Computed values

Task: estimate the hybrid DFT (HSE06) result for Mg3Se4Zn (#156).
Answer: theoretical smallest direct gap 3.061 eV